Computed values

Calculations on TiVO4 (P1) with DFT-PBEsol yield a cell parameter a of 4.558 angstrom, a lattice parameter b of 5.394 angstrom and a unit-cell parameter c of 5.412 angstrom.